{"compound": "amorphous InGaZnO4 (cooled at 270 K/ps)", "system": "12 O atoms (those within 4 Å of the defect) at an O vacancy (charge 0; the missing O was bonded to 3 In and 1 Ga; nearest metals In at 1.5 Å, In at 2.1 Å, In at 2.4 Å, Ga at 2.8 Å and In at 3.7 Å)", "method": "r2SCAN", "remark": "not checked against measurements; a learned potential made the glass", "initial-state contribution to the mean oxygen 1s binding-energy shift from the same atoms in the absence of the defect [eV]": -0.01}